crystal; symmetry; system; theory; remark; result
(11-20) LaCu2InO4 surface; P-3m1; 5.4 Å film; HSE12s+SOC; -; calculated band-gap energy 1.83 eV
BeAg2SiTe4; I-4; -; HLE17; -; "calculated widest band gap in the vicinity of the Fermi level 1.425 eV; calculated highest occupied to lowest unoccupied eigenvalue gap 1.425 eV"
Ni3V2O8; Cmce; Zn substituting for V, 1 in 4; optPBE-vdW; -; calculated highest occupied to lowest unoccupied eigenvalue gap 0.051 eV
TiRhAl5; P4/mmm; neutral Rh vacancy, 28-atom cell, from the pure elements; mBEEF; doubtful: it includes the strain energy of another functional's geometry; E_form 3.31 eV
Ni6Zn2C; Fm-3m; neutral Ni vacancy, 36-atom cell, from the pure elements; DFT-HSE06; doubtful: it includes the strain energy of another functional's geometry; E_form 1.61 eV
CaLa2Ag6; P6/mmm; -; vdW-DF-cx; -; electronic density of states near the Fermi level (within about 0.2 eV) 0.752 states/eV per atom
Cu4Bi4Hf2O8SeS3; Amm2; -; DFT-r2SCAN; -; electron band mass 0.27 mₑ
La2Cu3PtGe4; P-4m2; -; DFT-HSE06; -; electronic density of states near the Fermi level (within about 0.4 eV) 0.332 states/eV per atom
LaPdAuIn; R3m; Ni_Au defect, 1 in 8; DFT-HSE06; -; substitution energy E_sub 0.73 eV
Hf2ZrS2Se4; C2/m; -; MACE-MPA-0+D3(BJ) (machine-learned potential); without LO-TO splitting; highest-frequency Γ mode without LO–TO splitting 309 cm^-1
In3Al2P5; Cm; -; DFT-r2SCAN; -; ΔEf -0.52 eV/atom
La2Ni4P3; I-4m2; neutral Vac_La defect, 36-atom cell; DFT-r2SCAN; -; electronic density of states near the Fermi level (within about 0.4 eV) 0.518 states/eV per atom